AuPF6 in F-43m was studied in RPA@r2SCAN (remark: doubtful: it includes the strain energy of another functional's geometry), where its formation energy equals -2.05 eV/atom.
Within r2SCAN, Ni7Ag in Fm-3m is found to have a formation energy of 0.18 eV/atom.